1. H-terminated Si0.5Ge0.5(001)-(2×1), pseudomorphically strained to Si (−2.0%), reaction H* + H* → H2(g) (recombinative desorption) at the two atoms of one dimer (Si-H and Ge-H), slab model with a 2.36 nm² lateral cell: HSE06-D3(BJ)//r2SCAN+rVV10 with a ωB97M-V cluster correction (remark: r2SCAN+rVV10 missed its lab check on barriers; a higher saddle may lie on the way; one random arrangement of the alloy; other bonds change too; the surface rearranged as it relaxed) activation energy 2.44 eV, reverse activation energy from the adsorbed products 0.67 eV